Compound; Symmetry; Method; Result
Cs2SnAs2S6; P-3m1; r2SCAN+rVV10; "electron mass (in the ab plane) 0.17 m_e; electron mass (along c) 5.1 m_e"
NaLiCaBr4; Imma; r2SCAN+rVV10; "electron mass (along a) 0.62 m_e; electron mass (along b) 0.63 m_e; electron mass (along c) 1.5 m_e"
Tl2BaNbCl8; P2/m; r2SCAN+rVV10; "electron mass (along [101]) 0.97 m_e; electron mass (at 17° from [10−1]) 9.9 m_e; electron mass (along b) 11 m_e"
Mo2TeSe3; P3m1; r2SCAN+rVV10; "electron mass (in the ab plane) 0.52 m_e; electron mass (along c) 11 m_e"
Ra2LaMoO6; C2/m; r2SCAN+U; "electron mass (along b) 0.71 m_e; electron mass (along a) 0.72 m_e; electron mass (normal to the ab plane) 13 m_e"
RbK3Na2As2; P3m1; r2SCAN+rVV10; "electron mass (in the ab plane) 0.15 m_e; electron mass (along c) 0.18 m_e"
Sr6Sb3As; P21/c; r2SCAN+rVV10; "electron mass (at 19° from a) 0.22 m_e; electron mass (along b) 0.23 m_e; electron mass (at 19° from the normal to the ab plane) 0.25 m_e"
KCoMoS3; P21/m; DFT-r2SCAN; "electron mass (along b) 1.2 m_e; electron mass (along [101]) 11 m_e"
YAgW2O8; P2/c; DFT-r2SCAN; "electron mass (along b) 1.8 m_e; electron mass (at 3° from c) 2.4 m_e; electron mass (at 3° from the normal to the bc plane) 4.9 m_e"
Tm2H4Se; R-3m; DFT-r2SCAN; "electron mass (in the ab plane) 0.65 m_e; electron mass (along c) 0.43 m_e"
trigonal kalsilite (KAlSiO4); -; DFT-r2SCAN; "electron mass (in the ab plane) 0.50 m_e; electron mass (along c) 0.51 m_e"
Rb2PtBr2Cl4; I4/mmm; r2SCAN+rVV10; "electron mass (in the ab plane) 0.75 m_e; electron mass (along c) 0.45 m_e"